Simulation summary

1. ScGaN2 (R-3m, No. 166): PBEsol volume 10 Å³/atom
2. InGaN2 (R3m), -1.5% uniaxial strain along [0001]: MACE-MPA-0 (machine-learned potential) volume 14 Å³/atom
3. WHfC2 (P-6m2, No. 187): WC density of states within about 0.2 eV of the Fermi level 0.617 states/eV per atom, mean Fermi velocity 3.292 10⁵ m/s
4. TiTaRhAl (P4mm, No. 99): r²SCAN formation energy -0.5 eV/atom